Calculated properties

the aqueous cleavage of the Si-O bond of SiH(OH)2-OSiH3 (a cluster model of hydrogen silsesquioxane) by H3PO4, 3 further explicit waters, etchant at 1 mol/L, associative path
functional: LC-ωPBE-D3(BJ)/SMD//B3LYP-D4
remark: this method missed its lab check
Gibbs energy of the product complex relative to the separated reactants (25 °C): 28.5 kJ/mol

CH2N(CH2)CH2C(CH2)O* → CH2C(CH2)O* + CH2NCH2* on Cu(111)
functional: RPBE//rev-vdW-DF2
remark: not checked against measurements
reaction energy (each species adsorbed separately): 0.12 eV

wurtzite AlN with Mg on 4.17% of the cation sites and Ta on 2.08% of the cation sites, stress-free, one quasi-random Al45Mg2TaN48 cell
functional: r2SCAN+rVV10
effective coordination number of Al: 4.0
mean bond length of Al: 1.890 Å
effective coordination number of Mg: 4.0
mean bond length of Mg: 2.034 Å
effective coordination number of Ta: 4.0
mean bond length of Ta: 1.940 Å

amorphous indium zinc oxide with an atomic In:Zn ratio of 1:3, Zn atom (bonded to 4 O; 3.74 Å from the defect) at an O vacancy (charge 0; the missing O was bonded to 2 In and 2 Zn; nearest metals Zn at 1.5 Å, In at 1.9 Å, In at 2.4 Å, Zn at 2.6 Å and Zn at 3.0 Å)
functional: r2SCAN
remark: not checked against measurements; a learned potential made the glass; it may ionize in a larger cell; includes a lasting rearrangement of the glass; with the core hole its sign may differ
initial-state Zn 1s binding-energy shift (relative to its element's mean in the defect-free film): 0.17 eV
initial-state Zn 1s binding-energy shift (relative to the same atom without the defect): -0.08 eV